First-principles data

| Crystal | Space group | Case | Method | Remark | Result |
|---|---|---|---|---|---|
| amorphous Ga2O3 | - | Ga atom (bonded to 5 O; 3.48 Å from the defect) at interstitial H (charge -1; as H on metal; nearest metals Ga at 1.6 Å, Ga at 2.4 Å, Ga at 2.6 Å, Ga at 2.9 Å and Ga at 2.9 Å) | HSE06 on r2SCAN geometries | such values missed their lab check; a learned potential made the glass; the structure isn't a minimum in HSE06; usually not the lowest form at this charge | ⁷¹Ga C_Q 11.7 MHz |
| amorphous-phase SiO2 | - | reaction Si-O + H2S → Si-SH + H-O of one molecule with one Si-O bond, attack at the Si of one SiO4 unit, 1.64 Å bond picked for low final-state energy, leaving O shared by 2 Si with a bridging angle of 128° | rev-vdW-DF2 on r2SCAN+rVV10 geometries | not checked against measurements; a learned potential made the glass | energy of the pre-reaction complex relative to the gas-phase molecule and the bare glass -0.30 eV |
| dissociation of adsorbed SiClCH3 into adsorbed SiCH3 and Cl on Ir(111) | - | - | rev-vdW-DF2 | this method missed its lab check | ETS − EIS, with the adsorbed reactant as initial state 0.14 eV |
| free-standing (-101) slab of monoclinic (P21/c) ZrO2 with 3 cation layers | - | pristine surface | r2SCAN+rVV10 | not checked against measurements; the film left that phase as it relaxed, and what it became depends on the search; the k-mesh can miss a band edge | average ionization potential of the two surfaces 7.12 eV; Eea averaged over the two sides 2.94 eV; calculated bandgap (counting any surface states) 4.18 eV |
| amorphous mixed oxide of indium, gallium and zinc in the atomic proportions 1:3:2 | - | Ga atom (neighbours O at 1.87, 1.88, 1.90 and 1.90 Å; nearest metal Zn at 2.89 Å; 4.84 Å from the defect) at an O vacancy holding one H (charge 0; as H on metal; the missing O was bonded to 3 Ga; nearest metals Ga at 1.9 Å, Ga at 1.9 Å, Ga at 2.0 Å, Ga at 3.3 Å and Ga at 3.3 Å) | HSE06 on r2SCAN geometries | not checked against measurements; a learned potential made the glass; it may ionize in a larger cell; this method's Ga and In couplings were 30 to 70% too small in two measured radicals; the isotropic part lacks core polarization; this form is never the stable one in HSE06 | Fermi contact term of the ⁶⁹Ga nucleus 124 MHz; ⁶⁹Ga principal hyperfine coupling (smallest in magnitude) 120 MHz; intermediate-magnitude principal value of the ⁶⁹Ga hyperfine tensor 120 MHz; largest-magnitude principal component of the gallium-69 hyperfine interaction 131 MHz |
| Ge–Sn bond cleavage in GeF3-SnH3 (a cluster model of GeSn) by F⁻ in aqueous solution | - | 3 additional explicit H₂O, etchant at 1 mol L⁻¹, alternative pathway (associative) rather than the lowest found | ωB97M-V/C-PCM//B3LYP-D4 | this method missed its lab check; rough, as a constrained structure stands in for a saddle | Gibbs free energy of activation ΔG‡ at 25 °C for the greatest climb from the reactants or any previously reached minimum 116.4 kJ/mol |
| the reaction Rh(C2H4)(acac)* → Rh(acac)* + C2H4* on Rh(111) | - | acac: acetylacetonate | r2SCAN+rVV10//rev-vdW-DF2 | the same calculation in rev-vdW-DF2 missed its lab check; the saddle has no imaginary mode on a rigid slab; the slab's lower magnetic state isn't used; the top lies below the separated reactants or products | ETS − EIS, with the adsorbed reactant as initial state 0.30 eV |
| a-MoO3 with 4.1 OH/nm² (Mo native oxide model) | - | reaction Hf(NMe2)4 → Hf(NMe2)3* + NMe2* (Hf(NMe2)4 = tetrakis(dimethylamido)hafnium) at a full inhibitor layer of acetic acid (bound by AcOH + OH* → C2H3O2* + H2O; 4.1 per nm²), lateral cell area: 1.46 nm² | HSE06-D3(BJ)//r2SCAN+rVV10 | not checked against measurements; a lower path may exist; from a constrained structure, not a true saddle; includes a rearrangement of the surface; one patch of a glass that a learned potential made; other bonds change too; the reference layer relaxed to a lower form | activation barrier from the adsorbed state 1.02 eV |
| rhombohedral BaTiO3 | - | fluorine interstitial | r2SCAN with HSE06 band edges | a lower state may be missing; the host's gap is unsure; the carriers probably lie mostly on the host's atoms; the guest may have taken a host atom's site | trap level Et − Ev (+/2+) 0.86 eV; trap depth Ec − Et (+/2+) 3.10 eV |
| SeO(OH)(g) dissociating to SeO(g) and OH(g) | - | - | PBE0-D3(BJ)//ωB97X-D3(BJ) | not checked against measurements | bond dissociation energy (BDE) at 0 K 2.55 eV |
| reduced-density amorphous InGaZnO4 (ρ = 5.24 g cm⁻³) | - | O atom (bonded to 2 In and 2 Zn at 2.09 to 2.18 Å), defect-free quenched configuration #4 | HSE06 on r2SCAN geometries | such values missed their lab check; a learned potential made the glass | ¹⁷O C_Q 3.75 MHz |
| Ca + Br system (two neutral atoms in free space) | - | lowest-energy electronic state found | scalar-relativistic r2SCAN | - | ε_HOMO(R = 2 Å) -3.34 eV; ε_HOMO(R = 2.2 Å) -3.54 eV |
| aqueous oxidation of the Si-Si bond of Si(SiH3)(PH2)(OH)-SiH3 (a cluster model of silicon with phosphorus) by H2O2 | - | explicit solvation by 3 extra waters, 1 molar etchant, oxidation in more than one elementary step | PBE0-D3(BJ)/SMD//B3LYP-D4 | this method missed its lab check | G_rel of the reactant complex (RC) at 25 °C, with the infinitely separated reactants set to zero 20.6 kJ/mol; Gibbs free energy of the first transition state (Si-O bond formation and 2 H transfers) relative to the separated reactants at 25 °C 110.5 kJ/mol; free energy of the adduct intermediate relative to the isolated reactants at 25 °C 76.8 kJ/mol; free energy of the second transition state (formation of the Si-O bond, cleavage of the Si-Si and O-O bonds and 2 hydrogen transfers) with respect to the isolated reactants at 25 °C 84.3 kJ/mol; G(product complex) − G(separated reactants) at 25 °C -487.1 kJ/mol |
| gaseous Nb(SH)4 | - | name: tetrakis(sulfanyl)niobium | CCSD(T)//ωB97X-D3(BJ) | not checked against measurements; a ground state's spin is unsure | EA_adiab 1.84 eV; vertical detachment energy (VDE) of the anion 2.29 eV |
| amorphous mixed oxide of indium, gallium and zinc in the atomic proportions 10:1:1 | - | O atom (bonded to 4 In; 2.94 Å from the defect) at an O vacancy (charge 0; the missing O was bonded to 4 In; nearest metals In at 1.9 Å, In at 2.1 Å, In at 2.3 Å, In at 2.3 Å and In at 3.4 Å) | HSE06 on r2SCAN geometries | such values missed their lab check; a learned potential made the glass | ¹⁷O C_Q 2.60 MHz |
| Ge-doped monoclinic ZrO2 (P21/c) with 6.25% of cation sites doped and uncompensated O vacancies on 3.12% of O sites | - | fully relaxed, single Zr30Ge2O62 SQS | DFT-LDA | not checked against measurements | total energy difference with respect to the polar Pca2_1 polymorph -24.8 meV per formula unit |
| Al3Sc | - | densely packed, square-faceted A step on the (111) facet, L12 structure, unreconstructed, one layer high, from the vicinal (112) surface with terraces 6.7 Å wide, lowest-energy edge termination in PBEsol at midway chemical potentials, whose least coordinated atom is Sc with 7 neighbours, with 0.33 more Sc atoms per period than the crystal and its terraces would have | RPBE on rescaled PBEsol geometries | such dipoles came out smaller than the few measured ones | dipole moment per step-edge period μ_step (positive for a work function decrease) 0.528 D |
| rutile TiO2 | - | sodium at the titanium position, chemical potentials referenced to the elemental phases | r2SCAN with HSE06 band edges | not checked against measurements | formation energy for EF in the middle of the band gap 6.87 eV; most stable charge state with the Fermi level at midgap -3 e |
| amorphous mixed oxide of indium, gallium and zinc in the atomic proportions 5:1:3 | - | Zn atom (bonded to 4 O; 3.96 Å from the defect) at interstitial H (charge -1; as H on metal; nearest metals Zn at 1.7 Å, Ga at 1.7 Å, Zn at 2.8 Å, Zn at 2.9 Å and Ga at 3.1 Å) | r2SCAN meta-GGA | not checked against measurements; a learned potential made the glass; usually not the lowest form at this charge; includes a lasting rearrangement of the glass; without the cell's charged background, about 0.2 eV higher per unit of positive charge; with the core hole its sign may differ | initial-state ΔBE(Zn 1s) vs. the Zn mean in the defect-free film -0.14 eV; change in the atom's initial-state Zn 1s binding energy on introducing the defect -0.42 eV |
| gaseous InMe3(NHMe2)⁺ | - | doublet, cation of: (dimethylamine)trimethylindium | ωB97X-D3(BJ) | - | shortest central atom–ligand distance d(In–C) 2.110 Å; max. central atom-ligand distance d(In-C) 2.614 Å; In-N internuclear distance 2.302 Å; minimum bond angle θ(C–In–C) 95 degrees; maximum C–In–C valence angle 152 degrees; smallest ∠(C–In–N) 95 degrees |
| gas-phase dissociative ionization e⁻ + BMe2(OAc) → BMe2 + OAc⁺ (rearranged) + 2 e⁻ | - | - | CCSD(T)//ωB97X-D3(BJ) | not checked against measurements | thermochemical threshold at 0 K 13.43 eV |
| HCl/β-Si3N4(10-10) (1.5 molecules nm⁻² adsorbed on the clean surface) | - | lateral cell area of 1.32 nm² | r2SCAN+rVV10 | a rebuilt layer, which a real surface needn't reach; from a provisional projection | avg. ICOHP (N–Si back bonds, intact), before modification, surface N binding 1 added H -10.63 eV; final-state average ICOHP of the unbroken back bonds to Si of surface N atoms having 1 added H neighbours -8.65 eV |
| CuAu3 | Pm-3m | - | HSE06 hybrid DFT | not checked against measurements | combined area of the spin-up and spin-down Fermi surfaces 28.3 Å⁻²; average Fermi velocity 13.0 ×10⁵ m/s; density of states at the Fermi level 0.243 states/(eV atom) |
| wurtzite AlN | P63mc | germanium at the nitrogen position, total spin moment of 3 μB in the +2 charge state and 2 μB in the +1 charge state | DD-r2SCAN | such barriers missed their lab check, and real ones can be far lower | Eb,p (classical, CC diagram, q = +1 before capture) 0.86 eV; Marcus-theory energy barrier to hole capture, initial charge +1 0.68 eV |
| ZnTe | F-43m | APB on (110), after in-plane rigid-body translation from the ideal structure, 3% tensile strain normal to the plane, including work against the constant stress | r2SCAN meta-GGA | - | excess volume per unit fault area, ΔV/A 0.159 Å |
| defective WZ Al0.75Sc0.25N ([V_cation] = 4.17% of cation sites, [V_N] = 4.17% of N sites, mutually compensating) | - | zero pressure, single Al34Sc12N46 SQS realization, lowest switching path found with all atoms free to move independently, 48 f.u. | DFT-LDA | not checked against measurements | ferroelectric switching barrier 52.1 meV per formula unit |
| PH3 adsorbed on Si-terminated IrSi(011) (axes b < a < c) | - | - | RPBE//rev-vdW-DF2 | the same calculation in rev-vdW-DF2 missed its lab check | binding energy to the surface (negative if bound) -0.66 eV |
| HfZrO4 | Pc | vacancy of O, on the O site with 2 Hf + 2 Zr neighbours at a mean 2.19 Å, net spin 0 μB at charge 0 and 1 μB at charge -1, in a metastable form at charge 0 | HISS | - | ΔQ in the one-dimensional configuration coordinate diagram (0/-1) 2.24 amu^½ Å; largest atomic displacement between the 0 and -1 charge states 0.14 Å |
| zircon-type ZrSiO4 | - | vacancy on the silicon sublattice, charge -3, spin 1/2, about Cs symmetry, nucleus: Zr with 8 O at 1.98 to 2.41 Å, 2.15 Å from the atom with the most spin | HSE06 hybrid DFT | this charge is never the stable one; the isotropic part is numerically unsure by about 3 MHz; the isotropic part lacks core polarization | smallest-magnitude principal value of the ⁹¹Zr hyperfine tensor -1.47 MHz; ⁹¹Zr hyperfine interaction tensor eigenvalue of second-largest magnitude -2.13 MHz; ⁹¹Zr hyperfine interaction tensor eigenvalue of greatest magnitude -7.61 MHz |
| dissociative attachment process e + SiFBr2 → F⁻ + SiBr2 in the gas phase | - | - | B2GP-PLYP-D3(BJ)//ωB97X-D3(BJ) | not checked against measurements | thermochemical threshold at 0 K 1.29 eV |
| amorphous Ga-Zn oxide (Ga:Zn = 2:1) | - | Ga atom (neighbours O at 1.80, 1.90 and 1.95 Å; nearest metal Ga at 2.87 Å; 4.85 Å from the defect) with the most spin in its sphere at an O vacancy holding one H (charge 0; as H on metal; the missing O was bonded to 2 Ga and 1 Zn; nearest metals Zn at 1.6 Å, Ga at 1.9 Å, Ga at 2.2 Å, Zn at 3.3 Å and Zn at 3.6 Å) | HSE06 on r2SCAN geometries | not checked against measurements; a learned potential made the glass; this method's Ga and In couplings were 30 to 70% too small in two measured radicals; the isotropic part lacks core polarization; this form is never the stable one in HSE06 | Fermi contact term of the ⁶⁹Ga nucleus 1388 MHz; ⁶⁹Ga principal hyperfine coupling (smallest in magnitude) 1321 MHz; intermediate-magnitude principal value of the ⁶⁹Ga hyperfine tensor 1326 MHz; largest-magnitude principal component of the gallium-69 hyperfine interaction 1518 MHz |
| amorphous mixed oxide of indium, gallium and zinc in the atomic proportions 1:4:1 | - | Ga atom (neighbours O at 1.91, 1.92, 1.94, 1.99, 2.11 and 2.26 Å; nearest metal Ga at 3.08 Å; 4.85 Å from the defect) at an O vacancy (charge +1; the missing O was bonded to 1 In, 2 Ga and 1 Zn; nearest metals Ga at 1.7 Å, Zn at 2.0 Å, Ga at 2.3 Å, In at 2.4 Å and Ga at 3.5 Å) | r2SCAN meta-GGA | not checked against measurements; a learned potential made the glass; this method's Ga and In couplings were 30 to 70% too small in two measured radicals; the isotropic part lacks core polarization; this form is never the stable one in HSE06 | Fermi contact term of the ⁶⁹Ga nucleus 41.5 MHz; ⁶⁹Ga principal hyperfine coupling (smallest in magnitude) 40.0 MHz; intermediate-magnitude principal value of the ⁶⁹Ga hyperfine tensor 40.3 MHz; largest-magnitude principal component of the gallium-69 hyperfine interaction 44.4 MHz |